Simulation summary

1. Sn2PbO4 (P42/mbc): DFT (PBE) (remark: doubtful: it includes the strain energy of another functional's geometry) enthalpy of mixing ΔH_mix from the P42/mbc end members Pb3O4 and Sn3O4 178.3 meV/atom